Relaxed structures from a DFT study of a Ga vacancy near the interface of pseudomorphic Al0.25Ga0.75N on GaN(0001)

They can include metastable forms and reference structures, such as a clean host or a free molecule. Learned potentials proposed many of the starting structures, and made any amorphous part.

A periodic cell (Al40Ga279N320, net moment 3 μB), relaxed in HSE06:
639
Lattice="12.7344 11.0283 0 -12.7344 11.0283 0 0 0 25.7721" pbc="T T T"
N -0.001 1.839 0.71
N -4.781 4.595 0.711
N -1.596 4.593 0.701
N 1.594 4.593 0.701
N 4.778 4.595 0.711
N -0.001 7.349 0.669
N -6.37 7.353 0.667
N -3.185 7.354 0.711
N 3.183 7.354 0.711
N 6.368 7.354 0.667
N -11.145 10.103 0.698
N -7.965 10.11 0.712
N -4.776 10.108 0.712
N -1.595 10.107 0.712
N 1.592 10.107 0.712
N 4.774 10.108 0.712
N 7.963 10.11 0.712
N 11.142 10.103 0.698
N -9.548 12.872 0.655
N -6.368 12.869 0.711
N -3.184 12.865 0.667
N -0.001 12.867 0.712
N 3.182 12.865 0.667
N 6.366 12.869 0.711
N 9.546 12.872 0.655
N -4.777 15.622 0.711
N -1.591 15.621 0.711
N 1.588 15.621 0.711
N 4.775 15.622 0.711
N -3.184 18.382 0.711
N -0.001 18.378 0.666
N 3.181 18.382 0.711
Ga -3.187 3.672 1.332
Ga -0.001 3.671 1.315
Ga 3.185 3.672 1.332
Ga -4.783 6.438 1.335
Ga -1.59 6.433 1.337
Ga 1.587 6.433 1.337
Ga 4.781 6.438 1.335
Ga -9.555 9.19 1.349
Ga -6.371 9.186 1.336
Ga -3.186 9.19 1.348
Ga -0.001 9.182 1.336
Ga 3.183 9.19 1.348
Ga 6.368 9.186 1.336
Ga 9.552 9.19 1.349
Ga -4.772 11.95 1.335
Ga -1.598 11.949 1.335
Ga 1.595 11.949 1.335
Ga 4.769 11.95 1.335
Ga -11.14 11.951 1.297
Ga -7.966 11.953 1.336
Ga 7.964 11.953 1.336
Ga 11.138 11.951 1.296
Ga -6.367 14.705 1.348
Ga -3.184 14.698 1.335
Ga -0.001 14.703 1.348
Ga 3.182 14.698 1.335
Ga 6.364 14.705 1.348
Ga -4.78 17.464 1.335
Ga -1.588 17.462 1.335
Ga 1.586 17.462 1.335
Ga 4.778 17.464 1.335
Ga -0.001 20.211 1.331
N -0.001 3.898 3.232
N -10.944 11.836 3.219
N 10.942 11.835 3.218
N -3.196 3.681 3.292
N 3.193 3.681 3.292
N -4.782 6.438 3.293
N -1.599 6.442 3.294
N 1.597 6.442 3.294
N 4.78 6.438 3.293
N -9.55 9.18 3.302
N -6.371 9.19 3.293
N -3.187 9.194 3.301
N -0.001 9.187 3.294
N 3.185 9.194 3.301
N 6.368 9.19 3.293
N 9.547 9.18 3.302
N -4.771 11.949 3.292
N -1.594 11.947 3.293
N 1.591 11.947 3.293
N 4.769 11.949 3.292
N -7.951 11.952 3.294
N 7.949 11.952 3.294
N -6.365 14.705 3.301
N -3.184 14.701 3.293
N -0.001 14.702 3.301
N 3.181 14.701 3.293
N 6.362 14.705 3.301
N -4.779 17.46 3.292
N -1.592 17.458 3.293
N 1.59 17.458 3.293
N 4.777 17.46 3.292
N -0.001 20.205 3.291
Ga -4.788 4.603 3.934
Ga 4.785 4.603 3.934
Ga -0.001 7.35 3.935
Ga -6.372 7.355 3.935
Ga -3.191 7.359 3.934
Ga 3.189 7.359 3.934
Ga 6.369 7.355 3.935
Ga -7.962 10.112 3.932
Ga -4.779 10.112 3.931
Ga -1.592 10.109 3.931
Ga 1.589 10.109 3.931
Ga 4.777 10.112 3.931
Ga 7.96 10.112 3.932
Ga -6.359 12.867 3.934
Ga -3.182 12.865 3.934
Ga -0.001 12.864 3.931
Ga 3.18 12.865 3.934
Ga 6.357 12.867 3.934
Ga -4.773 15.623 3.932
Ga -1.593 15.62 3.931
Ga 1.591 15.62 3.931
Ga 4.77 15.623 3.932
Ga -3.187 18.371 3.934
Ga -0.001 18.368 3.937
Ga 3.184 18.371 3.934
Ga -1.633 4.606 3.96
Ga 1.631 4.606 3.96
Ga -11.156 10.072 3.959
Ga 11.154 10.072 3.959
Ga -9.523 12.896 3.962
Ga 9.521 12.896 3.962
N -4.779 4.597 5.889
N -1.602 4.602 5.897
N 1.599 4.602 5.897
N 4.776 4.597 5.889
N -6.37 7.353 5.889
N -3.187 7.355 5.889
N -0.001 7.353 5.89
N 3.184 7.355 5.889
N 6.367 7.353 5.89
N -11.143 10.101 5.896
N -7.96 10.11 5.888
N -4.778 10.111 5.888
N -1.593 10.11 5.888
N 1.59 10.11 5.888
N 4.775 10.111 5.888
N 7.958 10.11 5.888
N 11.141 10.101 5.896
N -9.543 12.871 5.897
N -6.366 12.867 5.889
N -3.184 12.866 5.889
N -0.001 12.865 5.887
N 3.181 12.866 5.889
N 6.363 12.867 5.889
N 9.541 12.871 5.897
N -4.775 15.623 5.888
N -1.593 15.622 5.888
N 1.591 15.622 5.888
N 4.773 15.623 5.888
N -3.185 18.378 5.889
N -0.001 18.379 5.891
N 3.183 18.378 5.889
N -0.001 1.84 5.975
Ga -3.187 3.678 6.537
Ga -0.001 3.658 6.498
Ga 3.184 3.678 6.537
Ga -4.777 6.435 6.527
Ga -1.594 6.437 6.53
Ga 1.591 6.437 6.53
Ga 4.775 6.435 6.527
Ga -9.55 9.189 6.529
Ga -6.369 9.191 6.525
Ga -3.186 9.192 6.526
Ga -0.001 9.191 6.525
Ga 3.183 9.192 6.526
Ga 6.367 9.191 6.525
Ga 9.548 9.189 6.529
Ga -7.957 11.946 6.529
Ga -4.776 11.948 6.526
Ga -1.592 11.947 6.525
Ga 1.59 11.947 6.525
Ga 4.773 11.948 6.526
Ga 7.955 11.946 6.53
Ga -11.161 11.958 6.498
Ga 11.159 11.958 6.498
Ga -6.367 14.705 6.527
Ga -3.184 14.704 6.525
Ga -0.001 14.704 6.525
Ga 3.182 14.704 6.525
Ga 6.365 14.705 6.527
Ga -4.776 17.46 6.526
Ga -1.594 17.46 6.526
Ga 1.591 17.46 6.526
Ga 4.774 17.46 6.526
Ga -0.001 20.218 6.536
N -3.187 3.678 8.487
N -0.001 3.688 8.482
N 3.184 3.678 8.487
N -4.777 6.434 8.482
N -1.595 6.437 8.483
N 1.592 6.437 8.483
N 4.775 6.434 8.482
N -9.55 9.188 8.485
N -6.368 9.191 8.48
N -3.185 9.192 8.483
N -0.001 9.192 8.48
N 3.183 9.192 8.483
N 6.365 9.191 8.48
N 9.547 9.188 8.485
N -11.135 11.942 8.479
N -7.956 11.947 8.483
N -4.776 11.948 8.481
N -1.592 11.947 8.48
N 1.59 11.947 8.48
N 4.773 11.948 8.481
N 7.954 11.947 8.483
N 11.132 11.942 8.479
N -6.368 14.705 8.484
N -3.184 14.704 8.481
N -0.001 14.704 8.483
N 3.182 14.704 8.481
N 6.365 14.705 8.484
N -4.777 17.461 8.481
N -1.593 17.46 8.481
N 1.591 17.46 8.481
N 4.774 17.461 8.481
N -0.001 20.217 8.486
Ga -0.001 1.838 9.09
Ga -4.776 4.597 9.12
Ga -1.591 4.597 9.116
Ga 1.588 4.597 9.116
Ga 4.774 4.597 9.12
Ga -6.369 7.353 9.116
Ga -3.186 7.352 9.119
Ga -0.001 7.353 9.116
Ga 3.183 7.352 9.119
Ga 6.366 7.353 9.116
Ga -11.143 10.113 9.116
Ga -7.959 10.11 9.119
Ga -4.778 10.111 9.118
Ga -1.592 10.11 9.118
Ga 1.59 10.11 9.118
Ga 4.776 10.111 9.118
Ga 7.956 10.11 9.119
Ga 11.141 10.113 9.116
Ga -9.554 12.864 9.114
Ga -6.367 12.865 9.119
Ga -3.184 12.866 9.116
Ga -0.001 12.865 9.118
Ga 3.182 12.866 9.116
Ga 6.365 12.865 9.119
Ga 9.551 12.864 9.114
Ga -4.775 15.624 9.118
Ga -1.594 15.624 9.118
Ga 1.592 15.624 9.118
Ga 4.773 15.624 9.118
Ga -3.185 18.378 9.119
Ga -0.001 18.38 9.117
Ga 3.182 18.378 9.119
N -0.001 1.836 11.063
N -4.776 4.598 11.076
N -1.597 4.598 11.075
N 1.594 4.598 11.075
N 4.773 4.598 11.076
N -6.369 7.353 11.07
N -3.185 7.351 11.076
N -0.001 7.353 11.07
N 3.183 7.351 11.076
N 6.366 7.353 11.07
N -11.146 10.109 11.075
N -7.957 10.111 11.075
N -4.779 10.111 11.075
N -1.591 10.111 11.075
N 1.588 10.111 11.075
N 4.777 10.111 11.075
N 7.955 10.111 11.075
N 11.143 10.109 11.075
N -9.55 12.867 11.07
N -6.368 12.864 11.076
N -3.184 12.866 11.069
N -0.001 12.864 11.075
N 3.182 12.866 11.069
N 6.365 12.864 11.076
N 9.548 12.867 11.07
N -4.774 15.625 11.075
N -1.595 15.624 11.075
N 1.593 15.624 11.075
N 4.771 15.625 11.075
N -3.185 18.377 11.075
N -0.001 18.379 11.071
N 3.182 18.377 11.075
Ga -3.185 3.674 11.711
Ga -0.001 3.673 11.694
Ga 3.182 3.674 11.711
Ga -4.779 6.435 11.713
Ga -1.591 6.434 11.712
Ga 1.589 6.434 11.712
Ga 4.776 6.435 11.713
Ga -9.553 9.191 11.701
Ga -6.369 9.188 11.713
Ga -3.185 9.191 11.701
Ga -0.001 9.188 11.713
Ga 3.183 9.191 11.701
Ga 6.366 9.188 11.713
Ga 9.55 9.191 11.701
Ga -7.963 11.949 11.712
Ga -4.774 11.949 11.713
Ga -1.595 11.949 11.713
Ga 1.592 11.949 11.713
Ga 4.772 11.949 11.713
Ga 7.96 11.949 11.712
Ga -11.145 11.95 11.706
Ga 11.142 11.95 11.706
Ga -6.368 14.705 11.702
Ga -3.185 14.702 11.713
Ga -0.001 14.704 11.701
Ga 3.182 14.702 11.713
Ga 6.366 14.705 11.702
Ga -4.778 17.463 11.713
Ga -1.591 17.462 11.713
Ga 1.589 17.462 11.713
Ga 4.776 17.463 11.713
Ga -0.001 20.217 11.711
N -0.001 3.676 13.646
N -9.552 9.19 13.649
N -3.185 9.191 13.649
N 3.182 9.191 13.649
N 9.549 9.19 13.649
N -6.368 14.704 13.65
N -0.001 14.704 13.649
N 6.366 14.704 13.65
N -3.185 3.642 13.673
N 3.183 3.642 13.673
N -4.807 6.451 13.674
N -1.563 6.451 13.673
N 1.561 6.451 13.673
N 4.804 6.451 13.674
N -6.368 9.156 13.673
N -0.001 9.156 13.673
N 6.366 9.155 13.673
N -11.114 11.965 13.67
N -7.99 11.965 13.673
N -4.746 11.965 13.673
N -1.623 11.965 13.673
N 1.621 11.965 13.673
N 4.744 11.965 13.673
N 7.987 11.965 13.673
N 11.112 11.965 13.67
N -3.185 14.67 13.673
N 3.182 14.669 13.673
N -4.807 17.479 13.673
N -1.563 17.478 13.674
N 1.561 17.478 13.674
N 4.804 17.479 13.673
N -0.001 20.183 13.673
Ga -0.001 1.84 14.286
Ga -4.778 4.594 14.289
Ga -1.591 4.594 14.287
Ga 1.588 4.594 14.287
Ga 4.775 4.594 14.289
Al -6.368 7.352 14.275
Ga -3.185 7.354 14.289
Al -0.001 7.352 14.275
Ga 3.182 7.354 14.289
Al 6.366 7.352 14.275
Ga -11.142 10.109 14.287
Ga -7.962 10.109 14.289
Ga -4.775 10.109 14.289
Ga -1.595 10.109 14.289
Ga 1.592 10.109 14.289
Ga 4.772 10.109 14.289
Ga 7.959 10.108 14.289
Ga 11.14 10.109 14.287
Al -9.553 12.866 14.273
Ga -6.368 12.868 14.289
Al -3.185 12.866 14.276
Ga -0.001 12.868 14.289
Al 3.182 12.866 14.276
Ga 6.366 12.868 14.289
Al 9.55 12.866 14.273
Ga -4.778 15.623 14.289
Ga -1.591 15.622 14.289
Ga 1.589 15.622 14.289
Ga 4.776 15.623 14.289
Ga -3.185 18.382 14.289
Al -0.001 18.381 14.275
Ga 3.182 18.382 14.289
N -0.001 1.873 16.244
N -4.807 4.578 16.246
N -1.563 4.578 16.244
N 1.56 4.578 16.244
N 4.805 4.578 16.246
N -6.369 7.352 16.171
N -3.185 7.388 16.246
N -0.001 7.353 16.17
N 3.183 7.388 16.246
N 6.366 7.352 16.171
N -11.113 10.092 16.244
N -7.99 10.092 16.245
N -4.746 10.092 16.246
N -1.623 10.092 16.246
N 1.621 10.092 16.246
N 4.744 10.092 16.246
N 7.988 10.092 16.245
N 11.111 10.092 16.244
N -9.552 12.866 16.169
N -6.368 12.901 16.246
N -3.185 12.866 16.171
N -0.001 12.901 16.246
N 3.182 12.866 16.171
N 6.366 12.901 16.246
N 9.55 12.866 16.169
N -4.807 15.606 16.246
N -1.563 15.605 16.246
N 1.56 15.605 16.246
N 4.804 15.606 16.246
N -3.185 18.415 16.246
N -0.001 18.38 16.17
N 3.182 18.415 16.246
Ga -3.185 3.668 16.846
Al -0.001 3.676 16.842
Ga 3.182 3.668 16.847
Ga -4.784 6.437 16.848
Ga -1.586 6.437 16.847
Ga 1.583 6.437 16.847
Ga 4.781 6.438 16.848
Al -9.552 9.19 16.843
Ga -6.368 9.182 16.848
Al -3.185 9.19 16.845
Ga -0.001 9.182 16.848
Al 3.182 9.19 16.845
Ga 6.366 9.182 16.848
Al 9.55 9.19 16.843
Ga -11.137 11.952 16.846
Ga -7.967 11.952 16.847
Ga -4.769 11.951 16.848
Ga -1.6 11.951 16.849
Ga 1.598 11.951 16.849
Ga 4.767 11.951 16.848
Ga 7.965 11.952 16.847
Ga 11.134 11.952 16.846
Al -6.368 14.704 16.844
Ga -3.185 14.696 16.849
Al -0.001 14.704 16.845
Ga 3.182 14.696 16.849
Al 6.366 14.704 16.844
Ga -4.784 17.466 16.848
Ga -1.586 17.465 16.848
Ga 1.583 17.465 16.848
Ga 4.781 17.466 16.848
Ga -0.001 20.21 16.846
N -0.001 3.676 18.736
N -9.552 9.19 18.736
N -3.185 9.191 18.737
N 3.182 9.191 18.737
N 9.549 9.19 18.736
N -6.368 14.704 18.736
N -0.001 14.704 18.737
N 6.365 14.704 18.736
N -3.185 3.639 18.805
N 3.183 3.639 18.805
N -4.809 6.452 18.805
N -1.561 6.452 18.805
N 1.558 6.452 18.805
N 4.807 6.452 18.805
N -6.368 9.153 18.805
N -0.001 9.153 18.806
N 6.366 9.153 18.805
N -11.111 11.966 18.804
N -7.992 11.966 18.805
N -4.744 11.966 18.806
N -1.625 11.966 18.806
N 1.623 11.966 18.806
N 4.741 11.966 18.806
N 7.99 11.966 18.805
N 11.109 11.966 18.804
N -3.185 14.667 18.806
N 3.182 14.667 18.806
N -4.809 17.48 18.806
N -1.561 17.479 18.805
N 1.558 17.479 18.805
N 4.807 17.48 18.806
N -0.001 20.181 18.805
Ga -0.001 1.846 19.407
Ga -4.784 4.592 19.407
Ga -1.586 4.592 19.407
Ga 1.584 4.592 19.407
Ga 4.782 4.592 19.407
Al -6.369 7.352 19.408
Ga -3.185 7.36 19.409
Al -0.001 7.353 19.407
Ga 3.183 7.36 19.409
Al 6.366 7.352 19.408
Ga -11.137 10.105 19.407
Ga -7.967 10.105 19.407
Ga -4.77 10.105 19.409
Ga -1.6 10.105 19.41
Ga 1.597 10.105 19.41
Ga 4.767 10.105 19.409
Ga 7.964 10.105 19.407
Ga 11.134 10.105 19.407
Al -9.552 12.866 19.406
Ga -6.368 12.874 19.408
Al -3.185 12.866 19.409
Ga -0.001 12.874 19.41
Al 3.182 12.866 19.409
Ga 6.366 12.874 19.408
Al 9.549 12.866 19.406
Ga -4.783 15.619 19.409
Ga -1.586 15.619 19.409
Ga 1.584 15.619 19.409
Ga 4.781 15.619 19.409
Ga -3.185 18.388 19.408
Al -0.001 18.379 19.406
Ga 3.182 18.388 19.408
N -6.369 7.352 21.298
N -0.001 7.353 21.297
N 6.366 7.352 21.298
N -9.551 12.866 21.296
N -3.185 12.866 21.299
N 3.182 12.866 21.299
N 9.549 12.866 21.296
N -0.001 18.378 21.296
N -0.001 1.875 21.366
N -4.81 4.577 21.366
N -1.561 4.577 21.366
N 1.559 4.577 21.366
N 4.808 4.577 21.366
N -3.185 7.39 21.367
N 3.183 7.39 21.367
N -11.111 10.09 21.366
N -7.992 10.09 21.366
N -4.744 10.091 21.368
N -1.625 10.09 21.368
N 1.623 10.09 21.368
N 4.742 10.091 21.368
N 7.99 10.09 21.366
N 11.108 10.09 21.366
N -6.368 12.904 21.367
N -0.001 12.903 21.368
N 6.365 12.904 21.367
N -4.808 15.605 21.368
N -1.561 15.604 21.368
N 1.558 15.604 21.368
N 4.806 15.605 21.368
N -3.185 18.417 21.367
N 3.182 18.417 21.367
Ga -3.186 3.669 21.965
Al -0.001 3.677 21.968
Ga 3.184 3.669 21.965
Ga -4.785 6.438 21.97
Ga -1.586 6.439 21.968
Ga 1.583 6.439 21.968
Ga 4.782 6.438 21.97
Al -9.551 9.189 21.969
Ga -6.368 9.182 21.971
Al -3.185 9.19 21.972
Ga -0.001 9.182 21.971
Al 3.183 9.19 21.972
Ga 6.366 9.182 21.971
Al 9.548 9.189 21.969
Ga -11.135 11.951 21.965
Ga -7.966 11.951 21.968
Ga -4.769 11.951 21.971
Ga -1.6 11.951 21.971
Ga 1.598 11.951 21.971
Ga 4.766 11.951 21.971
Ga 7.964 11.951 21.968
Ga 11.133 11.951 21.965
Al -6.368 14.704 21.971
Ga -3.185 14.695 21.971
Al -0.001 14.704 21.972
Ga 3.182 14.695 21.971
Al 6.365 14.704 21.971
Ga -4.784 17.465 21.97
Ga -1.586 17.465 21.97
Ga 1.583 17.465 21.97
Ga 4.782 17.465 21.97
Ga -0.001 20.208 21.965
N -3.187 3.638 23.921
N 3.185 3.638 23.921
N -0.001 3.677 23.863
N -4.812 6.454 23.928
N -1.559 6.455 23.925
N 1.557 6.455 23.925
N 4.809 6.454 23.928
N -9.55 9.189 23.862
N -6.369 9.151 23.928
N -3.185 9.19 23.866
N -0.001 9.15 23.929
N 3.183 9.19 23.866
N 6.367 9.151 23.928
N 9.547 9.189 23.862
N -11.109 11.966 23.925
N -7.992 11.966 23.924
N -4.742 11.967 23.928
N -1.627 11.966 23.928
N 1.625 11.966 23.928
N 4.74 11.967 23.928
N 7.99 11.966 23.924
N 11.106 11.966 23.925
N -6.368 14.704 23.865
N -3.185 14.664 23.928
N -0.001 14.704 23.866
N 3.182 14.664 23.928
N 6.365 14.704 23.865
N -4.811 17.481 23.928
N -1.559 17.48 23.927
N 1.557 17.48 23.927
N 4.808 17.481 23.928
N -0.001 20.175 23.921
Ga -0.001 1.843 24.513
Ga -4.783 4.594 24.529
Ga -1.593 4.595 24.521
Ga 1.591 4.595 24.521
Ga 4.78 4.594 24.529
Al -6.369 7.353 24.539
Ga -3.186 7.358 24.53
Al -0.001 7.352 24.54
Ga 3.183 7.358 24.53
Al 6.367 7.353 24.539
Ga -11.139 10.101 24.519
Ga -7.965 10.107 24.53
Ga -4.773 10.107 24.53
Ga -1.597 10.106 24.531
Ga 1.595 10.106 24.531
Ga 4.77 10.107 24.53
Ga 7.963 10.107 24.53
Ga 11.137 10.101 24.519
Al -9.547 12.869 24.529
Ga -6.367 12.871 24.529
Al -3.184 12.866 24.539
Ga -0.001 12.871 24.53
Al 3.182 12.866 24.539
Ga 6.365 12.871 24.529
Al 9.545 12.869 24.529
Ga -4.78 15.62 24.53
Ga -1.589 15.62 24.53
Ga 1.586 15.62 24.53
Ga 4.778 15.62 24.53
Ga -3.185 18.384 24.529
Al -0.001 18.378 24.538
Ga 3.183 18.384 24.529
